| crystal | case | method | remark | segregation energy from the film's middle (negative if favorable) [eV per Hf] |
|---|---|---|---|---|
| free-standing fluorite (Fm-3m) CeO2(111) slab with 6 cation layers | 1×2 lateral cell (102 Å²), no adsorbates, 1 substitutional Hf at Ce sites, dopants in the subsurface cation layer | PBEsol on r2SCAN+rVV10 geometries | the same calculation in r2SCAN+rVV10 missed its lab check | -0.030 |